crystal, symmetry, case, method, result
As₂CaP₄Sr, P1, -, DFT (PBEsol), arithmetic mean of the Voigt and Reuss shear moduli 27.94 GPa; isotropic Young's modulus in the Voigt–Reuss–Hill (VRH) scheme 70.95 GPa; highest Γ-point phonon frequency of the simulation cell 443.5 cm^-1; energy relative to the composition-weighted average of CaAsP₂ and SrAsP₂ in their P-1 forms 6.652 meV per atom; Poisson's ratio νH in the Hill approximation 0.270; longitudinal sound speed in the polycrystalline material 4.823 km/s
Al₂CoNi₂Pt(110) slab, P4mm, 6.0 Å film, hybrid DFT (HSE06), DOS near EF (about ±0.2 eV) 0.247 states/eV per atom; spin polarization P close to the Fermi level 17.64 %; max. atomic spin moment ms 1.940 μB